DFT results

formula, space group, functional, result
Pr2Ru2O7, Fd-3m, r2SCAN, max. spin moment in a sphere (excl. 4f moments) 1.18 μ_B; energy of the lowest competing magnetic order relative to the lowest altermagnetic order -0.4 meV per magnetic atom
Hf6 N1 Sc1, C2/c, r2SCAN, "plasma frequency ω_p 2.06 eV; v_F,rms 2.18 ×10⁵ m/s; ρ_0 × λ 27.8 ×10⁻¹⁶ Ω m²; minimum unscreened plasma frequency 1.64 eV; largest intraband plasma frequency 2.53 eV; ρλ product along the best axis 20.5 ×10⁻¹⁶ Ω m²"
Ni4Al3Si, R3, r2SCAN, EFG V_zz (Al) -1.74 ×10²¹ V/m²; EFG asymmetry (Al) 0.26; absolute value of the nuclear quadrupole coupling constant of aluminum 6.16 MHz; highest nuclear quadrupole resonance frequency of aluminum 1.82 MHz; EFG V_zz (Si) -3.18 ×10²¹ V/m²; EFG asymmetry (Si) 0.00
Heusler Ni2MnSn, -, r2SCAN, mean Ni Bader volume 13.2 Å^3; mean Mn Bader volume 11.3 Å^3; mean Sn Bader volume 16.9 Å^3
inverse spinel NiFe2O4, Imma, r²SCAN+U, n-type DOS effective mass 2.5 m₀; effective conduction band density of states (300 K) 9.9e+19 cm^-3; CB1–CB2 separation within the CBM spin channel 0.33 eV; energy offset to the CBM of the other spin channel 0.67 eV; valence-band hole effective mass 1.7 m₀; hole DOS mass m_dh 1.1 m₀
Ba2 O6 Pb1 Pu1, Fm-3m, r²SCAN+U, EFG V_zz (Ba) 0.30 ×10²¹ V/m²; EFG asymmetry (Ba) 0.00; absolute value of the nuclear quadrupole coupling constant of barium 1.68 MHz; highest nuclear quadrupole resonance frequency of barium 0.842 MHz; EFG V_zz (Pb) 0.78 ×10²¹ V/m²; EFG asymmetry (Pb) 0.00
Al1 Fe8 Ti3, R3m, r2SCAN, cell volume per atom 13 Å3/atom
L12 Pd3Sn, Pm-3m, r2SCAN, number of 4d electrons per palladium atom in filled states 9.4; DOS-weighted average of E − E_F over occupied Pd 4d states -2.61 eV; number of 5s electrons per tin atom in filled states 1.4; DOS-weighted average of E − E_F over occupied Sn 5s states -7.37 eV; number of 5p electrons per tin atom in filled states 2.4; DOS-weighted average of E − E_F over occupied Sn 5p states -4.12 eV
B4 Ni1 U1, I4/mmm, r2SCAN, density of states at the Fermi energy 0.49 per eV per atom
P5 Sc6, C2/m, r2SCAN, d_NN(Sc–P) 2.57 angstrom
C3 W4 Y2 Zn3, C2/c, r2SCAN, bulk resistivity times mean free path along the axis where the product is largest 37.3 ×10⁻¹⁶ Ω m²
Co1 Si64, R-3m, r2SCAN, number of 3d electrons per cobalt atom in filled states 8.1; mean energy of the filled cobalt 3d states measured from the valence band edge -2.19 eV; number of 3p electrons per silicon atom in filled states 2.8; mean energy of the filled silicon 3p states measured from the valence band edge -4.04 eV
Cr2 Cu3 O8, P-1, r²SCAN+U, cell volume per atom 12 Å3/atom
Cr1 Cu2 O4 Sc1, P-3m1, r²SCAN+U, cell volume per atom 12 Å3/atom
K4CaU3O12, Im-3m, r2SCAN, stiffness matrix element C11 223 GPa; stiffness matrix element C12 48.0 GPa; stiffness matrix element C44 40.3 GPa
ZrCu4Si2, P42/mnm, r2SCAN, cell volume per atom 13 Å3/atom